Calculations on C29H23OP in Cc (at 1 GPa) with r2SCAN+D3(BJ) (remark: without LO-TO splitting) yield a top optical phonon of 3235 cm⁻¹.
With rev-vdW-DF2, we obtain for trigonal HfPt2S6 in P-31m (remark: without LO-TO splitting) a top optical phonon of 335 cm⁻¹.
Calculations on tetragonal Mo6SnPb in P4/mmm with PET-MAD-S 1.6 (machine-learned potential) (remark: without LO-TO splitting) yield a top optical phonon of 242 cm⁻¹.
Calculations on tetragonal CdBe4S2Se3 in I-4m2 with r2SCAN (remark: without LO-TO splitting) yield a top optical phonon of 604 cm⁻¹.
Calculations on tetragonal Mg7MnO8 in P4/mmm with rigid-ion Morse (force field) (remark: without LO-TO splitting) yield a top optical phonon of 668 cm⁻¹.
With PET-MAD-S 1.6 (machine-learned potential), we obtain for tetragonal K5AgO2Se in P4/mmm (remark: without LO-TO splitting) a top optical phonon of 544 cm⁻¹.
Calculations on trigonal SrPdPO6 in P312 with SevenNet-0 (machine-learned potential) (remark: without LO-TO splitting) yield a top optical phonon of 683 cm⁻¹.
Calculations on tetragonal Nb2Se in P4/nmm with HSE06+D3(BJ) (remark: without LO-TO splitting) yield a top optical phonon of 287 cm⁻¹.
Calculations on tetragonal Zr4MoN4 in I4/m with PET-OMAD-S (machine-learned potential) (remark: without LO-TO splitting) yield a top optical phonon of 582 cm⁻¹.
With MACE-MPA-0 (machine-learned potential), we obtain for tetragonal TaV2Mo2Si10 in I4/mmm (remark: without LO-TO splitting) a top optical phonon of 393 cm⁻¹.
Calculations on α-NbO2 ([001]–[110] shear strain: +3.6%) with PBEsol (remark: without LO-TO splitting) yield a top optical phonon of 746 cm⁻¹.
With PET-OMAD-S (machine-learned potential), we obtain for tetragonal YVSe4 in I41/a (remark: without LO-TO splitting) a top optical phonon of 343 cm⁻¹.
With PBEsol, we obtain for tetragonal Cd6InSb in I4/mmm (remark: without LO-TO splitting) a top optical phonon of 165 cm⁻¹.
With SevenNet-l3i5 (machine-learned potential), we obtain for rhombohedral LuBiO2 in R-3m (remark: without LO-TO splitting) a top optical phonon of 573 cm⁻¹.
Calculations on tetragonal VNi in P4/mmm with PBEsol (remark: without LO-TO splitting) yield a top optical phonon of 286 cm⁻¹.
With PET-OMat-S (machine-learned potential), we obtain for tetragonal TaRhCo2 in P4/mmm (remark: without LO-TO splitting) a top optical phonon of 246 cm⁻¹.
Calculations on tetragonal YRh2B2C in I4/mmm with r2SCAN (remark: without LO-TO splitting) yield a top optical phonon of 1270 cm⁻¹.
With EAM (force field), we obtain for trigonal Ti3Co2Cu in P-3m1 (remark: without LO-TO splitting) a top optical phonon of 270 cm⁻¹.
With PET-OMat-S (machine-learned potential), we obtain for tetragonal Pd2Co3Pt2Ni in I-4m2 (remark: without LO-TO splitting) a top optical phonon of 231 cm⁻¹.
With PBEsol, we obtain for orthorhombic Mg4Sn3 in Immm (remark: without LO-TO splitting) a top optical phonon of 231 cm⁻¹.
Calculations on monoclinic KLiCdS2 in C2/m with SevenNet-0 (machine-learned potential) (remark: without LO-TO splitting) yield a top optical phonon of 335 cm⁻¹.
Calculations on monoclinic C8H8Br4 in P21/c (at 2 gigapascals) with HSE06+D3(BJ) (remark: without LO-TO splitting) yield a top optical phonon of 3166 cm⁻¹.
Calculations on tetragonal MgCoPt2B in P4/mmm with PBEsol (remark: without LO-TO splitting) yield a top optical phonon of 621 cm⁻¹.
Calculations on orthorhombic Hf2Mn2Zn in Immm with SevenNet-l3i5 (machine-learned potential) (remark: doubtful: it relaxed to a cell whose proportions differ from the given one's by over 8%; without LO-TO splitting) yield a top optical phonon of 395 cm⁻¹.